First-principles data

Task: estimate the r²SCAN+rVV10 result for 2H-MoS2 (P63/mmc) with Fe on 4.17% of the Mo sites (7.7×10²⁰ cm⁻³) (bulk layered crystal, periodic array of neutral dopants, at the undoped r2SCAN+rVV10 lattice, site symmetry mm2) (remark: not checked against measurements; another form is close in energy, and other methods may prefer it).
Answer: mean Fe nearest-neighbour bond length 2.293 Å, smallest first-neighbour distance around iron 2.284 Å, longest bond length around Fe 2.312 Å, Fe off-center displacement 0.11 Å, magnetic moment per dopant atom 2 μ_B and average distance from the original host atom to its nearest neighbors before substitution 2.405 Å